Computed values

a mean-field microkinetic model on r2SCAN+rVV10//rev-vdW-DF2 (worse than guessing on published processes) gives thermal ALD of PtSi on Si-terminated PtSi(011) (axes b < a < c) from Pt(CH3)3Cp, then SiCl4, then H2 (doses: 10 Pa for 2 s then 100 Pa for 10 s then 100 Pa for 10 s, with 5 s purges) (remark: this model missed its lab check; the model has no sink for the precursor's carbon, so any that stays limits growth; saturation is unsure, as dense layers rebuild the surface; no growth of PtSi, with solid C favoured; that may be false, as this functional puts deposition too far uphill) a net GPC (Pt, 200 °C) of 0.00 atoms/nm², a net GPC (Si, 200 °C) of 0.00 atoms/nm², a net GPC (Pt, 300 °C) of 0.00 atoms/nm² and a net GPC (Si, 300 °C) of 0.00 atoms/nm².